Simulation summary

Formula, Space group, Theory, Result
orthorhombic La₃Co₂Ga₉, Immm, r2SCAN, number of electrons in occupied 4s states per Ga atom 1.0; occupied Ga 4s band center relative to the Fermi level -6.65 eV; number of electrons in occupied 4p states per Ga atom 2.1; occupied Ga 4p band center relative to the Fermi level -3.14 eV
monoclinic Na₅B₂P₃O₁₃, P2₁, HSE06, calculated E_gap 7.1 eV
TlCoVCl6, C2, r²SCAN+U+rVV10, calculated lowest direct bandgap 1.50 eV; calculated band gap with SOC 1.49 eV
YCuOS, Pmmn, r²SCAN shifted to the HSE06 gap, "na(589 nm) 2.49; n (E ∥ b, λ = 589 nm) 2.44; index of refraction along c at a wavelength of 589 nm 2.44"
rhombohedral Y₃Au₄, R3̄, r2SCAN, elastic constant C15 -1.5 GPa
monoclinic YbYAgS₃, C2/m, r2SCAN, ratio of absorption cross-section to particle volume for a small sphere suspended in water at wavelengths of 400 to 700 nm 3.3 μm²/μm³; ratio of absorption cross-section to particle volume for a small sphere suspended in water at wavelengths of 700 to 1350 nm 4.0 μm²/μm³
gamma-Au₅Zn₈, -, r2SCAN, absorptive part of the interband relative permittivity at 0.5 eV 24; absorptive part of the interband relative permittivity at 0.75 eV 23; absorptive part of the interband relative permittivity at 1 eV 40; absorptive part of the interband relative permittivity at 1.25 eV 54; absorptive part of the interband relative permittivity at 1.5 eV 56; absorptive part of the interband relative permittivity at 2 eV 33
HgPaSnI6, P-31c, r²SCAN+rVV10, E_f -0.7 eV per atom